We ran PBEsol on orthorhombic AuAgBaS2 (#67) and found that its heat of formation is -0.92 eV/atom.
We ran PBEsol on tetragonal AlMo2 (#139) and found that its Debye temperature (elastic) is 456.4 K.
We ran HSE06 on Sr2CaO3 (P-3m1) (+1% biaxial strain in the (0001) plane) and found that its calculated bandgap is 4.81 eV.
We ran MACE-MPA-0 (machine-learned potential) on Nb4InSiC2 (P-6m2) and found that its min. optical phonon freq. at Γ (imag. as negative) is 75.23 cm^-1.